First-principles data

CdSnS2 in Amm2
functional: TASK
DOS within ~0.2 eV of E_F: 0.054 states/eV per atom

CsHgN3O6 in R3, biaxial ε_∥ = -3%, (0001) plane
functional: HSE06
remark: doubtful: two programs disagree under PBEsol
electron effective mass m*: 0.45 m_e